Computed values

formula; symmetry; system; functional; remark; result
CrAu₆In; P4/mmm; -; hybrid DFT (HSE06); not the ground state; "density of states within about 0.4 eV of the Fermi energy 0.296 states/eV per atom; spin polarization ratio near the Fermi energy 5.53 %; highest spin moment of any atom 4.147 μB"
1T-ZrTe₂; -; Rh-for-Zr substitution, 1/9 substitution; r²SCAN+D3(BJ); -; density of states within about 0.4 eV of the Fermi energy 0.243 states/eV per atom
B2 CoFe; Pm-3m; Ge substituting for Fe, 1 in 16; DFT (r2SCAN); -; "density of states within about 0.4 eV of the Fermi energy 0.400 states/eV per atom; spin polarization ratio near the Fermi energy -34.97 %; cell spin magnetic moment 73.63 μB; highest spin moment of any atom 3.114 μB"
W₃Si₅C₈; Pm; neutral C vacancy (site 8 of 8), periodic cell with 64 atoms; hybrid DFT (HSE06); -; density of states within about 0.4 eV of the Fermi energy 0.231 states/eV per atom
Ta₅GaB₂; Fmmm; neutral Ga vacancy, periodic cell with 32 atoms; hybrid DFT (HSE06); -; density of states within about 0.4 eV of the Fermi energy 0.420 states/eV per atom
fluorite-type AuIn₂; -; Hf-for-In substitution, 12.5% Hf-doped; LAK; -; density of states within about 0.4 eV of the Fermi energy 0.401 states/eV per atom
Ca3Pd2; R-3; Hf substituting for Ca (14-fold site), 1 in 18; DFT (r2SCAN); -; density of states within about 0.4 eV of the Fermi energy 0.429 states/eV per atom
AgCu₂O₄; C2/c; F-for-O substitution, 1/16 substitution; r²SCAN+D4; -; density of states within about 0.4 eV of the Fermi energy 0.412 states/eV per atom
ordered PtS₀.₂₅SeTe₀.₇₅; Cm; -; DFT (r2SCAN); -; density of states within about 0.4 eV of the Fermi energy 0.263 states/eV per atom
CoNi₃Cu₄; P4̄m2; Fe-for-Co substitution, 1/4 substitution; DFT (PBEsol); -; "density of states within about 0.4 eV of the Fermi energy 0.997 states/eV per atom; spin polarization ratio near the Fermi energy -51.12 %; cell spin magnetic moment 12.21 μB; highest spin moment of any atom 2.822 μB"
Ca₅NbN₄F₂; Amm2; -; DFT (r2SCAN); -; density of states within about 0.4 eV of the Fermi energy 0.196 states/eV per atom
Y4SbBi3; P2/c; neutral Bi vacancy (site 1 of 3), 32-atom cell; HISS; doubtful: the average over energy may be far from the value at the Fermi level itself, and can even change the other way; density of states within about 0.4 eV of the Fermi energy 0.154 states/eV per atom